DFT results

Task: estimate the HSE06 hybrid DFT result for the (100) surface of Ta3Mo5 (space group I4mm) (11.2 Å film) (remark: doubtful: it includes the strain energy of another functional's geometry).
Answer: surface energy 3.14 J m⁻²

Q: What does MEAM (force field) give for tetragonal Co2Pt (space group I41/amd, tetragonal)?
A: The V/N is 12.9 Å3/atom.

Task: estimate the r2SCAN meta-GGA result for orthorhombic Ta2NbW3(010) (space group Cmmm, orthorhombic) (13.6 Å thick layer).
Answer: mean nearest-neighbour (NN) spacing 2.755 Å, distance between the top and bottom atomic planes of the slab 11.37 Å and minimum interatomic distance 2.731 Å

Task: estimate the HSE06 hybrid DFT result for the (100) surface of Fr5Br4I (space group Immm) (10.5 Å film).
Answer: mean nearest-neighbour (NN) spacing 3.620 Å, distance between the top and bottom atomic planes of the slab 8.190 Å and minimum interatomic distance 3.578 Å

Task: estimate the HSE06 hybrid DFT result for Mg2Cd2ZnS5 (space group Cm).
Answer: E_f -1.13 eV/atom

Q: What does optPBE-vdW give for a neutral V_Ga center (4-fold site) in tetragonal ScPt2Ga7 (space group I4/mmm, tetragonal) (30 atoms per supercell, pure elements as reference) (remark: doubtful: it includes the strain energy of another functional's geometry)?
A: The defect formation energy is 0.78 eV.

Q: What does r2SCAN meta-GGA give for monoclinic CsTlTeSe2(010) (space group C2/m, monoclinic) (10.7 Å thick layer)?
A: The mean nearest-neighbour (NN) spacing is 2.895 Å, the distance between the top and bottom atomic planes of the slab is 8.934 Å and the minimum interatomic distance is 2.546 Å.

Task: estimate the HISS result for a (001) slab of tolovkite (IrSbS) (15.1 Å thick layer).
Answer: electron affinity 4.28 eV

Q: What does r2SCAN+rVV10+SOC give for tetragonal Ta3Ti3In2 (space group I4mm, tetragonal)?
A: The electronic density of states near the Fermi level (within about 0.4 eV) is 0.957 states/eV per atom and the energy of mixing ΔE_mix (reference states: Ti3In and Ta3In, both in space group P4/mmm) is 92.11 meV/atom.

Task: estimate the HSE03 result for trigonal Sn2NiF6(10-10) (space group P-3, trigonal) (5.1 Å thick layer).
Answer: VBM depth below vacuum 6.76 eV

Q: What does r2SCAN meta-GGA give for a neutral V_Zn center (next to 2 Se and 2 Te) in monoclinic Hg3Zn2Se2Te3 (space group Cm, monoclinic) (calculated in a cell of 30 atoms)?
A: The mean radial displacement of the defect's first coordination shell (positive outward) is -0.092 Å and the maximum host-atom displacement is 0.306 Å.

Task: estimate the r2SCAN meta-GGA result for As substituting for Si in Ba3SiO (space group Imma) (1 in 6).
Answer: lattice constant a 7.558 Å, unit-cell edge length b 10.75 Å, cell parameter along the c axis 7.560 Å, average distance from the dopant site to its 5 nearest neighbors 3.440 Å and change in average atomic volume -0.534 %

Q: What does GGA-PBEsol give for a neutral Cu_Si center (5-fold site) in tetragonal Sr2Pd4CuSi3 (space group P-4m2, tetragonal) (30 atoms per supercell, pure elements as reference)?
A: The defect formation energy is 1.39 eV.

Task: estimate the GGA-PBEsol result for a Zn_In center (next to 4 As) in monoclinic In5As3S3 (space group Pm, monoclinic) (sublattice concentration 1/15).
Answer: calculated energy of the lowest unoccupied state relative to the highest occupied state 0.000 eV

Task: estimate the HSE06 hybrid DFT result for a neutral Pt_Mo center (site 3 of 5) in orthorhombic WMo5Ir4Pt2 (space group Pmm2, orthorhombic) (calculated in a cell of 48 atoms).
Answer: electronic density of states near the Fermi level (within about 0.4 eV) 0.443 states/eV per atom

Q: What does SevenNet-0 (machine-learned potential) give for an Y_Ba center in rhombohedral BaCu (space group R-3m, rhombohedral) (sublattice concentration 1/14)?
A: The energy of substitution is 0.15 eV.